Na₃LaSe₃ (R3̄) | LDA (VWN) | hole effective mass (harmonic mean over directions) 0.816 m0
Sc₃Sb₂Te (C2/m), C2/m order | SCAN+rVV10 | density of electronic states g(E) within roughly 0.4 eV on either side of the Fermi level 0.432 states/eV per atom
ZrNa₂SeO₆ (R3̄) | DFT (PBEsol) (remark: without LO-TO splitting) | top zone-centre optical mode 834 cm-1
RuHgRb₂F₆ (Fm3̄m) | SevenNet-l3i5 (machine-learned potential) | ΔHf -2.03 eV atom⁻¹
FeYSr₂O₆ (Fm3̄m) | r²SCAN+SOC | maximum local spin moment 2.572 Bohr magnetons | largest absolute orbital contribution to an atom's magnetic moment 0.002 Bohr magnetons
Sn3Si3N8 (Pm) | PET-OMAD-S (machine-learned potential) | atomic volume 13.2 Å³ per atom
MnSrBaSbO₆ (F4̄3m) | SevenNet-0 (machine-learned potential) | lowest zone-center optical phonon frequency (negative if imaginary) -264.7 cm-1
Cu₂SrGeS₄ (P3₂21), +4.5% uniaxial strain along [11-20] | HSE06 hybrid DFT | lattice parameter a 6.185 angstrom | lattice parameter c 15.11 angstrom | mass per unit volume 4.027 g/cm3 | mean nearest-neighbor separation 2.360 angstrom | shortest center-to-vertex distance in the Sr coordination polyhedron 3.092 angstrom | maximum first-shell Sr–neighbour separation r_max 3.957 angstrom; vs experimental value: unstrained Cu2SrGeS4 (trigonal): density 4.12 g/cm³ (from lattice parameters, X-ray)
Ga₂Ni₃IrCo₂ (P4̄m2) | HSE06 hybrid DFT (remark: doubtful: it includes the strain energy of another functional's geometry) | ΔHf -0.32 eV atom⁻¹
Si₃GeC₄ (Cm), Cm order with 33% unlike pairs | r2SCAN meta-GGA | atomic volume 10.7 Å³ per atom
Sn₃ZrS₈ (P3m1) | r²SCAN+D3(BJ) | ΔHf -0.90 eV atom⁻¹
Tl₃Pu (Pm3̄m) | DFT (PBEsol) | lattice parameter a 4.685 angstrom | mass per unit volume 13.84 g/cm3 | mean nearest-neighbor separation 3.313 angstrom | shortest center-to-vertex distance in the Tl coordination polyhedron 3.313 angstrom | maximum first-shell Tl–neighbour separation r_max 3.313 angstrom; vs experimental value: Tl3Pu (disordered Mg type, P63/mmc): density 12.4 g/cm³ (from X-ray cell)
Ti₃Ca₄O₁₀ (I4/mmm) | DFT (PBEsol) | ΔHf -3.19 eV atom⁻¹; vs experimental value: Ti3Ca4O10 (Pbca): formation enthalpy -5664.7 kJ/mol (298 K)
YMn2Ga2 (I4/mmm) | DFT (PBEsol) (remark: not the ground state) | density of electronic states g(E) within roughly 0.2 eV on either side of the Fermi level 0.848 states/eV per atom | spin polarization near EF -30.51 % | maximum local spin moment 2.477 Bohr magnetons | E_MAE (easy axis > 0) 0.170 meV atom⁻¹ | MAE per unit volume (positive for easy-axis anisotropy) 1.641 MJ/m³ | atomic orbital magnetic moment (most magnetic element) 0.015 Bohr magnetons
Cu₂AgI₄ (P4̄2m), +2% biaxial strain in the (110) plane, other dimensions held | GFN1-xTB (tight binding) | density of electronic states g(E) within roughly 0.2 eV on either side of the Fermi level 1.320 states/eV per atom | energy difference ΔE with respect to the unstrained lattice 4.355 meV atom⁻¹ | average in-plane normal stress (+ tensile, − compressive) 0.881 GPa
In7GaSb8 (P-4m2), -1.6% uniaxial strain along [110] | r2SCAN meta-GGA | lattice parameter a 4.580 angstrom | lattice parameter c 26.16 angstrom | mass per unit volume 5.590 g/cm3 | mean nearest-neighbor separation 2.807 angstrom | shortest center-to-vertex distance in the Ga coordination polyhedron 2.713 angstrom | maximum first-shell Ga–neighbour separation r_max 2.713 angstrom
Zn₃PbS₄ (R3m) | HSE06 hybrid DFT | calculated min. direct gap 1.934 eV
Ni₅Co₄Cu₃ (Pmm2) | DFT (PBEsol) | density of electronic states g(E) within roughly 0.4 eV on either side of the Fermi level 1.317 states/eV per atom | spin polarization near EF -63.53 % | maximum local spin moment 1.684 Bohr magnetons
SnWTi₂ (Cmcm) | MACE-MPA-0 (machine-learned potential) | lowest zone-center optical phonon frequency (negative if imaginary) 93.34 cm-1
Pt3CuZn4 (Cmcm) | DFT (PBEsol) | atomic volume 13.7 Å³ per atom
Ag2ZnBr4 (Aem2) | r2SCAN meta-GGA (remark: doubtful: it includes the strain energy of another functional's geometry) | ΔHf -0.76 eV atom⁻¹
CuCo₃TaTi (R3m) | PET-OMat-S (machine-learned potential) (remark: without LO-TO splitting) | top zone-centre optical mode 388 cm-1
Al₃Ga₄P₃As₄ (Imm2) | revTPSS | effective mass of electrons 0.31 m0
SnGa₂Co₃Ge (C2/c), spins ferromagnetic | r²SCAN+rVV10 | magnetic moment per atom 0.24 μB/atom
Ir₇Nb₅ (Pmm2), +3.6% biaxial strain in the (001) plane, other dimensions held | r2SCAN meta-GGA | mean nearest-neighbor separation 2.755 angstrom | shortest center-to-vertex distance in the Ir coordination polyhedron 2.685 angstrom | maximum first-shell Ir–neighbour separation r_max 3.047 angstrom
C₁₀H₄Bi₂S₂ (P2₁/c) | HSE06+D3(BJ) | density of electronic states g(E) within roughly 0.4 eV on either side of the Fermi level 0.070 states/eV per atom
Ga₂CdPtBa (I4̄m2), -1.5% uniaxial strain along [110] | MACE-MPA-0 (machine-learned potential) | energy difference ΔE with respect to the unstrained lattice 0.765 meV atom⁻¹ | uniaxial tensile stress (negative in compression) -0.707 GPa
RuCo₂Nb₃Si₃ (P3m1) | SevenNet-l3i5 (machine-learned potential) | elastic tensor component C44 64.95 GPa | Poisson's ratio νH in the Hill approximation 0.426 | polycrystalline longitudinal sound velocity 5.623 km/s | isotropic aggregate VS 2.022 km/s | Debye temperature derived from elastic moduli 272.7 K
SnSr₂O₂S₂ (C2/m) | DFT (PBEsol) | Hill shear modulus 30.64 GPa | Young's modulus E in the Hill approximation 79.42 GPa | Poisson's ratio νH in the Hill approximation 0.296 | polycrystalline longitudinal sound velocity 4.733 km/s | isotropic aggregate VS 2.548 km/s
AgErTe₂ (P4̄2₁m), at 4 GPa | HSE06 hybrid DFT (remark: doubtful) | calculated band gap 1.41 eV
CdPb₆Te₇ (I4/mmm) | HSE06 hybrid DFT | calculated band gap 0.91 eV
CdNa₂SiS₄ (I4̄2m) | r2SCAN meta-GGA | bulk modulus B 42 GPa